{"formula": "YSbS3", "sg": "P21/m", "case": "Sn on Sb's site", "xc": "r2SCAN+rVV10 with HSE06 band edges", "donor level (+/0) above Ev [eV]": 0.19, "donor ionization energy (+/0) [eV]": 1.19, "acceptor ionization energy (0/-) [eV]": 0.36, "acceptor level (0/-) below Ec [eV]": 1.02}
{"formula": "O2RbTm", "sg": "R-3m", "case": "N_O center", "xc": "r2SCAN with HSE06 band edges", "remark": "4f levels left out", "acceptor ionization energy (0/-) [eV]": 2.47, "acceptor level (0/-) below Ec [eV]": 2.69}